{"formula": "Si(100)-(2×1), with one Cl on each dimer atom", "case": "surface Si atom (bonded to 3 Si, and to O of the adsorbate; 3.1 Å below the adsorbate-free surface's top heavy atom; one of 4 alike) beside reacted RuO4 (split into Ru (on Si) and 4 × O (on Si)), coverage 0.85 per nm²", "xc": "HSE06 ΔSCF on r²SCAN+rVV10 geometries", "remark": "its lab check passed, but had no case like this; other products may be lower", "EB(Si 2p3/2) (adsorbate-free surface E_vac = 0, calibrated to one experimental line) [eV]": 105.72, "XPS chemical shift of Si 2p3/2 from the substrate component [eV]": 0.65}